compound & symmetry & functional & elastic constant (C11) [GPa] & elastic constant (C12) [GPa] & elastic constant (C13) [GPa] & elastic constant (C33) [GPa] & elastic constant (C44) [GPa] & elastic constant (C14) [GPa] \\
\hline
AgNi₆S₈ & R-3 & r2SCAN meta-GGA & 77.9 & 34.0 & 46.2 & 160 & 20.9 & 12.1 \\